ωB97X-D3(BJ) predicts that gaseous SnH3(CF3)⁻ (doublet, anion of: trihydrido(trifluoromethyl)tin) has a ∠(H–Sn–H)_max of 103 deg.